Calculated properties

Task: estimate the r²SCAN+rVV10 result for a surface O atom (bonded to 2 Hf, and to Al of the adsorbate; 0.7 Å below the adsorbate-free surface's top heavy atom) beside the adsorbed product of the step O-H* + AlEt3 → O-AlEt2* + C2H6 on hydroxylated m-HfO<sub>2</sub>(-111) slab with 2.3 singly coordinated and 2.3 bridge-bonded OH groups per nm² of surface (coverage 0.76 per nm²) (remark: the product may have lower forms).
Answer: shortest bond length O-Hf 2.06 Å, longest bond length O-Hf 2.11 Å and bond length O-Al (to the adsorbate) 1.78 Å

Q: What does transition-state theory on ωB97M(2)//PBE0-D3(BJ) give for the gas-phase reaction Sn(tBu)(NMe2)3 → SnH(tBu)(NMe2)2 + MeN=CH2 (remark: not checked against measurements)?
A: The log10 of the high-pressure rate constant in s⁻¹ (200 °C) is -13.2, the log10 of the high-pressure rate constant in s⁻¹ (300 °C) is -8.5 and the log10 of the high-pressure rate constant in s⁻¹ (400 °C) is -5.2.

Task: estimate the optB88-vdW//r²SCAN+rVV10 result for the reaction Ru(tmm)(CO)3 → Ru(tmm)(CO)2* + CO* (Ru(tmm)(CO)3 = tricarbonyl(trimethylenemethane)ruthenium) at a full inhibitor layer of pivalic acid (bound by tBuCOOH → C5H9O2* + ½ H2; 3.9 per nm²) on clean TiN(100) surface (1.78 nm² cell) (remark: not checked against measurements; from a constrained structure, not a true saddle; the reference layer relaxed to a lower form).
Answer: transition-state energy (relative to the separated reactants) 5.42 eV and shift of the transition-state energy by the inhibitor (inhibited less uninhibited surface, each at its best site) 5.99 eV

Task: estimate the PBEsol result for the band of the antisymmetric C-H stretch of CH2 bonded to two C (mixed with the antisymmetric C-H stretch of CH2 bonded to C and Si; one mode per cell) at the reacting site after the step Si-H* + Si(nPr)(OMe)3 → Si-Si(nPr)(OMe)2* + MeOH on Si(100)-(2×1)-H phase with all dimers doubly occupied as H–Si–Si–H (1.2 nm² cell) (remark: the product may have lower forms).
Answer: harmonic wavenumber 2955 cm-1